Calculated properties

[r2SCAN] ZrRu2IrB (P4/mmm): states at Fermi level with spin-orbit coupling = 0.27 per eV per atom, cohesive energy with spin-orbit coupling = 6.70 eV/atom
[r²SCAN+rVV10] La3AuO (Pnma): states at the Fermi level = 0.59 per eV per atom
[r2SCAN] TiNbZn2 (P4/mmm): shear modulus = 65.7 GPa, Young's modulus = 169 GPa, Poisson ratio = 0.29, density = 7.28 g/cm³, hydrostatic bulk modulus = 134 GPa, universal anisotropy index = 1.4
[r2SCAN] Ba4LaTiNb3O15 (P3m1): electrons per atom (filled shells, Ti 3d) = 2.0, band centre from the valence band top (filled shells, Ti 3d) = -2.93 eV, electrons per atom (filled shells, Nb 4d) = 2.6, band centre from the valence band top (filled shells, Nb 4d) = -3.28 eV, electrons per atom (filled shells, O 2p) = 5.0, band centre from the valence band top (filled shells, O 2p) = -1.90 eV
[HSE06] C15 CeOs2: computed band gap = 0.00 eV [experimental value: band gap = 0 eV (C15 (MgCu2 type), a metal, no gap)]
[r²SCAN shifted to the HSE06 gap] CaZn3Sn4O12 (Im-3): onset of direct absorption at 10 per μm = 4.66 eV, direct absorption at 589 nm = 0.00 per μm, efficiency of an ideal solar cell 0.5 μm thick by direct absorption = 0.6 %
[r²SCAN+U shifted to the HSE06 gap] Ca2MgFeSi4O12 (C2): onset of direct absorption at 1 per μm = 5.51 eV, computed onset above band gap = 1.67 eV, onset of direct absorption at 10 per μm = 6.98 eV, direct absorption at 589 nm = 0.00 per μm, efficiency of an ideal solar cell 0.5 μm thick by direct absorption = 0.0 %
[r2SCAN] Mg5Ni (C2/m): plasma frequency = 5.37 eV, rms Fermi velocity = 7.98 ×10⁵ m/s, resistivity times mean free path = 14.4 ×10⁻¹⁶ Ω m², lowest plasma frequency = 5.22 eV, highest plasma frequency = 5.64 eV, resistivity times mean free path along best axis = 14.0 ×10⁻¹⁶ Ω m²